When CaMgRh2O2 (Fmmm) is calculated with MS-PBEl, the density of states within about 0.4 eV of the Fermi level is 0.559 states/eV per atom.

When La2ScInN (P4/mmm) is calculated with r2SCAN, the density of states within about 0.4 eV of the Fermi level is 0.738 states/eV per atom and the highest zone-centre vibration of the computed cell is 379.6 cm⁻¹.